{"compound": "(Ca, Hf)-codoped w-Al0.75Sc0.25N with Ca on 4.17% and Hf on 4.17% of cation sites", "system": "fully relaxed Al32Sc12Hf2Ca2N48 supercell, one special quasi-random structure", "method": "HSE06", "ε_⊥^S (static, E ⊥ c)": 9.31, "κ_33 (static, fixed strain)": 12.76}
{"compound": "anatase TiO2 with 1 La for Ti and 1 V for Ti in 8 formula units", "system": "lowest arrangement found, stress-free, space group Cm", "method": "r2SCAN+rVV10", "remark": "not checked against measurements; functionals give different space groups", "average length of the bonds to titanium [Å]": 1.933, "length of the shortest bond to any titanium atom [Å]": 1.749, "Ti effective coordination number": 5.6, "largest titanium shift from the ideal position [Å]": 0.50, "average length of the bonds to lanthanum [Å]": 2.362, "length of the shortest bond to any lanthanum atom [Å]": 2.296}